Computed values

Calculations on an O atom (bonded to 2 In and 2 Zn; 2.57 Å from the defect) at interstitial H (charge -1; as a hydroxyl; nearest metals Ga at 2.4 Å, Zn at 2.5 Å, Ga at 2.6 Å, Zn at 2.6 Å and Zn at 3.0 Å) in low-density a-InGaZnO4 (ρ = 5.24 g/cm³) with r²SCAN (remark: not checked against measurements; a learned potential made the glass; metals trap two of the electrons, and in HSE06 such forms are almost never as stable as charge +1; includes a lasting rearrangement of the glass; without the cell's charged background, about 0.2 eV higher per unit of positive charge; with the core hole its sign may differ) yield an initial-state O 1s core-level shift (CLS) from the mean O binding energy in the defect-free film of -0.01 eV and an initial-state oxygen 1s core-electron binding energy minus that of the same atom without the defect of -0.14 eV.